HISS predicts that the (010) surface of MgPb3S3Se in Cm (6.1 Å film) (remark: doubtful: it includes the strain energy of another functional's geometry) has an E_surf of 0.54 J m-2.

DFT-PBEsol predicts that MgScGa(001) surface in Pnma, no. 62 (4.1 Å film) has an E_vac − E_F of 3.64 eV.